{"formula": "first transition state in the aqueous cleavage of the Ti-O bond of Ti(OH)3-OTi(OH)3 (a cluster model of TiO2) by H2O2 (keeping its O-O bond)", "case": "3 further explicit waters, etchant at 1 mol/L, a path on which the metal first binds the new group; at this point: Ti-O forms", "xc": "ωB97M-V/SMD//B3LYP-D4", "Ti-O Wiberg bond order (bond to the leaving group)": 0.94, "intrinsic atomic orbital charge on the central Ti [e]": 1.52, "intrinsic atomic orbital charge on the leaving O [e]": -0.74, "Ti-O Wiberg bond order (forming bond)": 0.05}
{"formula": "the second transition state in the aqueous cleavage of the Ti-O bond of Ti(OH)3-OSi(OH)3 (a cluster model of a silicate of Ti) by H3PO4", "case": "3 further explicit waters, etchant at 1 mol/L, a path on which the metal first binds the new group; at this point: H transfer", "xc": "ωB97M-V/SMD//B3LYP-D4", "Ti-O Wiberg bond order (bond to the leaving group)": 0.43, "intrinsic atomic orbital charge on the central Ti [e]": 1.43, "intrinsic atomic orbital charge on the leaving O [e]": -0.93}
{"formula": "second intermediate in Ti–O bond cleavage of Ti(OH)₃-OTi(OH)₃ (TiO₂ cluster model) by HCl in water", "case": "3 further explicit waters, etchant at 1 mol/L, its parts already together, a path on which the metal first binds the new group; at this point: with the bond whole and a new group other than water on the metal", "xc": "ωB97M-V/SMD//B3LYP-D4", "Ti-O Wiberg bond order (bond to the leaving group)": 0.39, "intrinsic atomic orbital charge on the central Ti [e]": 1.41, "intrinsic atomic orbital charge on the leaving O [e]": -0.80, "Ti-Cl Wiberg bond order (new bond)": 0.68}
{"formula": "first activated complex formed when an aqueous HF₂⁻ ion breaks the titanium–oxygen bond of the TiO₂ model compound Ti(OH)₂F-OTi(OH)₃", "case": "3 further explicit waters, etchant at 1 mol/L, a path on which the metal first binds the new group; at this point: Ti-F forms and H transfer", "xc": "ωB97M-V/SMD//B3LYP-D4", "Ti-O Wiberg bond order (bond to the leaving group)": 0.96, "intrinsic atomic orbital charge on the central Ti [e]": 1.56, "intrinsic atomic orbital charge on the leaving O [e]": -0.76, "Ti-F Wiberg bond order (forming bond)": 0.05}
{"formula": "intermediate in the aqueous cleavage of the Ti-O bond of TiF3-OTi(OH)3 (a cluster model of TiO2) by HF with H3O⁺", "case": "3 further explicit waters, etchant at 1 mol/L, its parts already together, a path on which the metal first binds the new group; at this point: with the bond whole and a new group other than water on the metal", "xc": "ωB97M-V/SMD//B3LYP-D4", "Ti-O Wiberg bond order (bond to the leaving group)": 0.61, "intrinsic atomic orbital charge on the central Ti [e]": 1.63, "intrinsic atomic orbital charge on the leaving O [e]": -0.66}
{"formula": "second activated complex formed as F⁻ breaks the Ti–O bond of Ti(OH)₃-OTi(OH)₃ (a cluster mimicking TiO₂) in aqueous solution", "case": "3 further explicit waters, etchant at 1 mol/L, a path on which the metal first binds the new group; at this point: Ti-O breaks", "xc": "ωB97M-V/SMD//B3LYP-D4", "Ti-O Wiberg bond order (bond to the leaving group)": 0.08, "intrinsic atomic orbital charge on the central Ti [e]": 1.54, "intrinsic atomic orbital charge on the leaving O [e]": -0.76}
{"formula": "the second transition state in the aqueous cleavage of the Ti-O bond of Ti(OH)2F-OTi(OH)3 (a cluster model of TiO2) by F⁻", "case": "3 further explicit waters, etchant at 1 mol/L, a path on which the metal first binds the new group; at this point: H transfer", "xc": "ωB97M-V/SMD//B3LYP-D4", "Ti-O Wiberg bond order (bond to the leaving group)": 0.58, "intrinsic atomic orbital charge on the central Ti [e]": 1.49, "intrinsic atomic orbital charge on the leaving O [e]": -0.85}
{"formula": "third activated complex of the reaction in which HCl splits the titanium–oxygen bond of Ti(OH)₂F-OTi(OH)₃ (a cluster mimicking TiO₂) in aqueous solution", "case": "3 further explicit waters, etchant at 1 mol/L, its parts already together, a path on which the metal first binds the new group; at this point: Ti-O breaks", "xc": "ωB97M-V/SMD//B3LYP-D4", "Ti-O Wiberg bond order (bond to the leaving group)": 0.03, "intrinsic atomic orbital charge on the central Ti [e]": 1.35, "intrinsic atomic orbital charge on the leaving O [e]": -0.78}